First-principles data

Formula & Case & Functional & Remark & net charge of the adsorbed species by Bader analysis [e] & Work function shift upon adsorption [eV] & Highest harmonic vibrational frequency of the adsorbate [cm-1] \\
\hline
NH2 adsorbed on the Ir(211) surface precovered with 12.8 × 10^14 F atoms/cm² & 1.09 nm² of surface per periodic cell & rev-vdW-DF2 & the layer rearranges into a higher form than its reference, and a lower one may exist & -0.03 & -0.49 & 3335 \\
CH3CH2O(ads) on Ru(0001) with an initial acetylacetonate coverage of 2.5 per nm² & 1.59 nm² cell, acac: acetylacetonate & rev-vdW-DF2 & an adsorbed state may be short-lived & -0.52 & -0.11 & 3018 \\
CH2CH2I adsorbed on Mo(110) already carrying 1.8 CH2CHCHCH2 adsorbates per square nanometre & 1.12 nm² of surface per periodic cell & rev-vdW-DF2 & an adsorbed state may be short-lived; the layer has a lower arrangement that the search missed & -0.62 & -0.32 & 3048 \\